Calculated properties

α-cristobalite SiO2(101) with a single-silanol density of 4.9 nm⁻², band of the bend of OH bonded to Si (mixed with the Si-O stretch of OH bonded to Si; motion of the slab's own bonds; 3 modes per cell) at the reacting site after the step O-SiMe3* + AlMe3 → O-AlMe2* + SiMe4 (earlier: SiMe3(NMe2) binds at O-H and loses NMe2 as HNMe2), 1.6 nm² surface cell by rev-vdW-DF2 (remark: such values missed their lab check in r2SCAN+rVV10; the product may have lower forms) -> mean harmonic wavenumber weighted by IR intensity 871 cm⁻¹